Computed values

With r²SCAN+rVV10 with HSE06 band edges, we obtain for Te-site F (F_Te) in BiGaTe (No. 8) (at (0.25, 0, 0.68), Wyckoff 2a) a zero-phonon line energy E_ZPL for capture of a hole by the defect with charge 0 of 0.86 eV and a relaxation energy for hole capture in charge state 0 of 0.59 eV. With DD-RSH-CAM, we obtain for Zn-site Li (Li_Zn) in CdZnSe₂ (No. 160) (remark: further charges may be stable) a transition level (−/+) above E_v of 0.11 eV and a transition level (−/+) below E_c of 2.14 eV. Calculations on a vacant Te site (Vac_Te) in Cs₂Te₃ (No. 36) (Wyckoff position 8b at (0.25, 0.33, 0.85), most favourable chemical potential limit for the defect) with r²SCAN+rVV10 with HSE06 band edges yield an E_f(q = +2, E_F = E_VBM) of -0.06 eV, an E_f(q = +1, E_F = E_VBM) of 0.21 eV, an E_f(q = 0, E_F = E_VBM) of 0.62 eV and an E_f(q = -2, E_F = E_VBM) of 3.05 eV. With r²SCAN, we obtain for alpha-alumina(011̄2) (O-terminated, with Al beneath, from the bulk band edges) an ionisation energy of 7.28 eV.